{"compound": "zirconium at the Σ5 (310)[001] symmetric tilt grain boundary in fcc aluminum", "system": "1.01 nm² per solute atom", "method": "DFT (PBEsol)", "remark": "the same calculation in r2SCAN missed its lab check; may depend on the cell's size", "segregation energy at the preferred site with respect to the substitutional position in bulk Al (negative = exothermic) [eV]": -0.37}